Computed values

Sb incorporated on the Se sublattice (site 1 of 2) in monoclinic Ag2Ga2Se3Te (No. 5) (1 in every 12 substituted) was studied in vdW-DF2 (remark: doubtful), where its net spin moment of the cell equals 0.006 μB and its largest spin moment on one atom equals 0.000 μB.